Q: What does r2SCAN+rVV10 give for neutral Li_i in NiTeO4 (space group Imma) (24-atom cell, from the pure elements) (remark: not the ground state; doubtful: it includes the strain energy of another functional's geometry)?
A: The defect formation energy is -3.00 eV.

Q: What does PBEsol+U give for Se substituting for Ni in wolframite-type NiMoO4 (space group P2/c) (1 in 4) (remark: not the ground state)?
A: The net spin moment of the cell is 8 μB and the largest spin moment on one atom is 1.819 μB.